compound  symmetry  functional  theoretical E<sub>g</sub> [eV]
Sc<sub>2</sub>(SeO<sub>3</sub>)<sub>3</sub>  P6<sub>3</sub>/m  HSE06  5.71
La3Co7Pt2  R-3m  r2SCAN  0.00
NaCdVCl<sub>6</sub>  P-31c  HSE06  2.99
C<sub>19</sub>H<sub>14</sub>Cl<sub>2</sub>N<sub>2</sub>O  P-1  HSE06  2.57
Rb<sub>2</sub>LiNpCl<sub>6</sub>  C2/m  r2SCAN+U  2.82
Lu<sub>4</sub>Zr<sub>3</sub>O<sub>12</sub>  P-1  HSE06  5.90
K<sub>3</sub>Ce<sub>2</sub>PaS<sub>6</sub>  C2/m  HSE06  0.00
C<sub>24</sub>H<sub>32</sub>FeN<sub>8</sub>O<sub>4</sub>  P-1  HSE06  3.22